crystal; space group; case; functional; nearest-neighbour Cr–P distance, charge state +1 [Å]; Cr off-site displacement, q = +1 [Å]; nearest-neighbour Cr–P distance, charge state 0 [Å]; Cr off-site displacement, q = 0 [Å]; nearest-neighbour Cr–P distance, charge state -1 [Å]; Cr off-site displacement, q = -1 [Å]
Al3InP4; P-43m; Cr substitutional on In, ordered alloy; DFT (r2SCAN); 2.33; 0.02; 2.38; 0.10; 2.41; 0.00